Simulation summary

With r2SCANh, we obtain for Na11AgBiNb3O16 (Cm) a theoretical least direct gap of 2.35 eV and an energy above competing phases of 18 meV/atom. Calculations on Ga2GeSe4 (P21) with HSE06 yield a theoretical least direct gap of 2.28 eV. Calculations on CuIn4SbF20 (P-1) with HSE06+D3 yield a theoretical least direct gap of 3.23 eV, a theoretical band gap with spin-orbit coupling of 3.23 eV, a density of 4.45 g/cm³ and an energy above competing phases of 13 meV/atom. With HSE06, we obtain for MgRuSi (Fdd2) a theoretical least direct gap of 1.38 eV and a theoretical band gap with spin-orbit coupling of 0.69 eV.